First-principles data

Calculations on SnWO5 (Pmc21) with r2SCAN meta-GGA yield an energy of formation of -1.8 eV per atom.

With RPBE, we obtain for HfSnS4 (P21) (remark: doubtful: it includes the strain energy of another functional's geometry) an energy of formation of -0.7 eV per atom.

Calculations on an atomically thin sheet of WMoTe4 (Pmmn) (layer number N = 1) with optB88-vdW yield an energy of formation of 0.0 eV per atom.

As measured, Cu3Se2 (P-421m) has a formation enthalpy of -96.8 kJ/mol (298.15 K, mean of direct synthesis calorimetry and electrochemical cell results). With rVV10, we obtain for umangite (Cu3Se2) (remark: doubtful: it includes the strain energy of another functional's geometry) an energy of formation of -0.1 eV per atom.

With DFT (PBE), we obtain for Al8AsP3Sb4 (I-4m2) an energy of formation of -0.3 eV per atom.

Calculations on Al3GaP4 (P-43m) with MS2 yield an energy of formation of -0.7 eV per atom.

With PBE+D3(BJ), we obtain for K8SbP5 (Amm2) an energy of formation of -0.4 eV per atom.

Calculations on MnCo2 (P-3m1) with DFT-LDA yield an energy of formation of 0.0 eV per atom.

Calculations on BaMoS4 (I41/a) with DFT (PBEsol) yield an energy of formation of -1.0 eV per atom.

With SevenNet-0 (machine-learned potential), we obtain for Cd2Al3GaS8 (C2) an energy of formation of -0.9 eV per atom.

Calculations on TlGaS2 (P3m1) with DFT-LDA (remark: doubtful: it includes the strain energy of another functional's geometry) yield an energy of formation of -0.4 eV per atom.

With PW91, we obtain for Ba3SrTaNbO9 (P3m1) an energy of formation of -3.1 eV per atom.

Calculations on Mg2Zn4SSe5 (P3m1) with DFT (PBEsol) (remark: doubtful: it includes the strain energy of another functional's geometry) yield an energy of formation of -0.8 eV per atom.

Calculations on Te5Se (P2) with rSCAN (remark: doubtful: it includes the strain energy of another functional's geometry) yield an energy of formation of 0.0 eV per atom.

Calculations on Ti2SiGe (C2/m) with r2SCAN meta-GGA (remark: doubtful: it includes the strain energy of another functional's geometry) yield an energy of formation of -0.5 eV per atom.

Calculations on MoSi3C4 (P3m1) with MACE-MPA-0 (machine-learned potential) yield an energy of formation of -0.1 eV per atom.

With DFT (PBEsol), we obtain for YGa3 (P63/mmc) an energy of formation of -0.6 eV per atom.

Calculations on CsRbSnBr2Cl4 (I-4m2) with SevenNet-0 (machine-learned potential) yield an energy of formation of -1.5 eV per atom.

With DFT (PBEsol), we obtain for Ti2TaNbV2N6 (C2) an energy of formation of -1.4 eV per atom.

With DFT (PBE), we obtain for Nb3Al8 (C2/m) an energy of formation of -0.3 eV per atom.

With DFT (PBEsol), we obtain for Sn4S5TeSe2 (Cm) an energy of formation of -0.3 eV per atom.

Experimentally, NbSi2 (P6222) has a formation enthalpy of -138.1 kJ/mol (hexagonal, 298 K). With DFT (PBEsol), we obtain for hexagonal niobium disilicide an energy of formation of -0.7 eV per atom.

With DFT (PBE), we obtain for Ti2GaAl (Pmmm) an energy of formation of -0.4 eV per atom.

Calculations on a sheet of GeSb2Se2Te2 (R3m) (1 layer) with DFT-LDA (remark: doubtful: it includes the strain energy of another functional's geometry) yield an energy of formation of -0.1 eV per atom.